DFT results

## NbPdSi (space group Pnma), +1.2% biaxial strain in the (010) plane
optB88-vdW results
electronic DOS in a window of about ±0.4 eV centered on the Fermi energy: 0.567 states/eV per atom

## Nb2SeS (space group Pmm2), Pmm2 ordering, 25% unlike pairs
r2SCAN results
electronic DOS in a window of about ±0.4 eV centered on the Fermi energy: 0.638 states/eV per atom

## C20H20AsF6O4S12 (space group P-1), at 4 GPa
OFR2 results
electronic DOS in a window of about ±0.4 eV centered on the Fermi energy: 0.066 states/eV per atom

## HfSbTe4 (space group C2)
LDA results
electronic DOS in a window of about ±0.4 eV centered on the Fermi energy: 0.521 states/eV per atom

## CoNi2Ag3Sn6 (space group Pm), same cell size and shape as CoNi2Ag3Al6
r2SCAN results
electronic DOS in a window of about ±0.4 eV centered on the Fermi energy: 0.395 states/eV per atom

## bcc Fe (space group Im-3m), spins 120° spiral
LDA results
electronic DOS in a window of about ±0.4 eV centered on the Fermi energy: 1.455 states/eV per atom
maximum site-projected spin moment: 1.715 Bohr magnetons
energy difference E − E(ferromagnetic start): 101.2 meV per Fe atom
observed: Fe (α, Im-3m): ordered moment = 2.175 μB (for Fe, 300 K, spin moment)

## Sn4S2OSe3Te2 (space group Pm), +1.6% (001) biaxial strain
r²SCAN+rVV10 results
electronic DOS in a window of about ±0.4 eV centered on the Fermi energy: 0.190 states/eV per atom
energy relative to the unstrained structure: 4.246 meV/atom
average in-plane normal stress (+ tensile, − compressive): 1.746 GPa

## LuScNb2Si2 (space group Ima2)
r²SCAN+SOC results
electronic DOS in a window of about ±0.4 eV centered on the Fermi energy: 0.680 states/eV per atom